Simulation summary

La3Cu2Zn7 (R-3m)
functional: r2SCAN
shortest Cu–Zn bond length: 2.55 Å
closest Zn–Zn contact distance: 2.73 Å
shortest La–Cu bond length: 3.16 Å
shortest La–Zn bond length: 3.20 Å

Cr2Pd9Au (P4/mmm)
functional: r2SCAN
shortest Cr–Pd bond length: 2.72 Å
closest Pd–Pd contact distance: 2.73 Å
shortest Pd–Au bond length: 2.77 Å

SrCu2S2 (I4_1/amd)
functional: r2SCAN
in-plane (ab) electron effective mass: 0.56 m₀
electron effective mass along the c axis: 0.34 m₀

LaPtSn (P-62m)
functional: r2SCAN
colour parameter L*: 76
CIELAB a*: 5
b* (CIELAB color): 3
C* value in CIELAB color space: 6

ordered W0.25Mo0.75Se0.5S1.5 (P-6m2)
functional: r2SCAN+rVV10 shifted to the HSE06 gap
static refractive index n(0): 3.51
ε_∞: 12.3
real part of the complex refractive index at 589 nm: 4.26
birefringence Δn at long wavelengths: 0.780
Δn at 589 nm: 1.434
lowest photon energy with direct absorption coefficient α_dir ≥ 1 μm⁻¹: 1.90 eV

Ti2Zn (Cmcm)
functional: r2SCAN
formation energy from the elements: -0.1 eV atom⁻¹

Cu3Mn3Te8 (R-3m)
functional: r2SCAN
formation energy from the elements: -0.3 eV atom⁻¹

ScPd2Pt (P4/mmm)
functional: r2SCAN
computed fundamental gap including spin–orbit effects: 0.00 eV

Cs2HfBr4Cl2 (C2/m)
functional: r2SCAN+rVV10
electron m* (∥ b): 0.89 m₀
effective electron mass at 21° to the [101] direction: 7.8 m₀
effective electron mass at 18° to the [10−1] direction: 26 m₀

Na2LiMnBr6 (P1)
functional: r2SCAN+U+rVV10 shifted to the HSE06 gap
index of refraction at 589 nm along a principal axis tilted 21° from b: 1.38
refractive index (589 nm, 51° from c): 1.79
refractive index at 589 nm in a direction 42° from the a axis: 2.30

Ba2MgHfSe5 (Cmc2_1)
functional: r2SCAN+rVV10
energy above the convex hull: 45 meV atom⁻¹
cohesive energy of the solid: 4.84 eV atom⁻¹
crystallographic density D_x: 5.69 g/cc
DFT+SOC formation energy: -1.900 eV atom⁻¹

CuCd2V2O8 (P-1)
functional: r2SCAN+U
mean Bader effective charge Q_B of Cu: 1.25 e
mean Bader effective charge Q_B of Cd: 1.42 e
mean Bader effective charge Q_B of V: 2.29 e
mean Bader effective charge Q_B of O: -1.08 e